{"compound": "Sr3BSbO3", "space_group": "P6_3/mmc", "system": "Se replacing Sb (SeSb), 1 in 6", "method": "HSE06", "remark": "doubtful: the k-points may have missed a band edge, or a crossing of bands", "theoretical occupied-unoccupied gap [eV]": 0.044}